Calculated properties

Crystal & Case & Theory & Remark & Thermodynamically stable charge state with E_F at the valence band maximum of amorphous InGaZnO₄ [e] & Defect charge state with the Fermi level at the conduction band edge of amorphous InGaZnO₄ [e] \\
\hline
O vacancy near the amorphous SiO₂/amorphous InGaZnO₄ interface (model 2) & 2.9 Å from interface 1 in a-SiO₂, coordinated by 2 Si & TASK & one site in one model; shallow levels aren't counted; includes a wider rearrangement of the stack; the carrier is trapped on other atoms nearby & 2 & 0.00 \\